{"formula": "reactant complex of the gas-phase protolysis TaH3Cp2 + HBr → TaH3CpBr + CpH", "case": "in the singlet electronic state", "xc": "ωB97X-D3(BJ)", "ΔS with respect to the free reactants at 298 K and 1 bar [J/(mol K)]": -134.9, "sum of Hirshfeld charges on the atoms of the first reactant [e]": 0.10}
{"formula": "aqueous reaction with reactants Si(NH2)2(OSiH3)(NHSiH3) and H2O2 and products SiH3(NH2) and Si(NH2)2(OOH)(OSiH3)", "case": "un-ionized molecules at 1 M in pure water, without explicit solvation", "xc": "DLPNO-CCSD(T)/CBS//B3LYP-D4 plus ωB97M-V/SMD solvation", "remark": "checked against only a few measurements", "Gibbs free energy change for the reaction at 25 °C [kJ mol⁻¹]": -19.2}
{"formula": "α-cristobalite SiO2(101) with 4.9 single silanols per nm²", "case": "reaction O-GeH3* + H2O → O-GeH2(OH)* + H2 (co-reactant's ligand exchange; following O-H* + Ge2H6 → O-GeH3* + GeH4; the grafted Ge is bonded to one O of the surface; GeH3 = germyl), 1.63 nm² cell", "xc": "r²SCAN+rVV10", "final length of the Ge-O bond formed in the reaction [Å]": 1.77, "final length of the H-O bond formed in the reaction [Å]": 0.98}
{"formula": "HZO", "sg": "Pc", "case": "nitrogen–yttrium defect pair (N_O–Y_Zr), polar orthorhombic phase, Hf and Zr in alternate (001) planes, charge +1, spin 1/2, on the O site with 2 Hf and 1 Zr at a mean 2.11 Å, about C1 symmetry, nucleus: Hf with 6 O at 2.07 to 2.29 Å and 1 N at 2.23 Å, 2.23 Å from the atom with the most spin", "xc": "DD-PBE0 on HSE06 geometries", "remark": "the isotropic part lacks core polarization", "isotropic hyperfine coupling constant of ¹⁷⁷Hf [MHz]": 7.49, "dipolar ¹⁷⁷Hf hyperfine coupling constant T (A∥ = a_iso + 2T) [MHz]": 4.08}